Computed values

KCaAs (P4/nmm), (100) face, 10.1 Å film
functional: HSE03
ionization potential (IP): 3.4 eV

InSbS (C2/m), freestanding sheet, 2 layers
functional: DFT-LDA
ionization potential (IP): 5.4 eV

Cs₂PtH₄ (P4₂/mnm), (100) face, 9.1 Å film
functional: r2SCAN meta-GGA
ionization potential (IP): 4.4 eV

Re₂SSe₂Te (P-1), freestanding sheet, 1 layer
functional: rVV10
ionization potential (IP): 5.2 eV

BaAl₂Ti₂O₈ (P-3), (10-11) face, 8.2 Å film
functional: DFT (PBEsol)
ionization potential (IP): 6.6 eV

AgInSeTe (Cc), (010) face, 8.8 Å film
functional: DFT (PBEsol)
ionization potential (IP): 5.3 eV

Ga₆P₅As (P31m), (10-10) face, 11.6 Å film
functional: r2SCAN meta-GGA
ionization potential (IP): 5.6 eV

RuSeTe (P2₁/c), (001) face, 12.3 Å film
functional: HSE06 hybrid DFT
ionization potential (IP): 5.2 eV